Calculated properties

At the rev-vdW-DF2//r2SCAN+rVV10 level, the etch step F2(g) → 2 F (near the surface, with no covalent bond to it), with none of the surface's bonds parted, where F isn't free, but shares its unpaired electron with O, 2.0 Å away (the first reaction of F2 near the Si-O back bond of (*O)SiF3; once the site has reacted with 2 HF) on α-cristobalite SiO2(101) with 4.9 F per nm² (1.63 nm² cell) (remark: r2SCAN+rVV10 missed its lab check on barriers; a spin crossing wasn't calculated; another bond may react more easily; its electronic state is in doubt) shows an activation energy from the adsorbed state of 1.10 eV, a transition-state energy vs. reactants at infinite separation of 1.00 eV, a reverse reaction barrier of 0.13 eV and a maximum energy climb along the reaction path, from any state to a later one of 1.10 eV.